According to DFT-r2SCAN, AuIn$_2$Sn$_2$ (P3m1) has a V/N of 26.2 A^3/atom.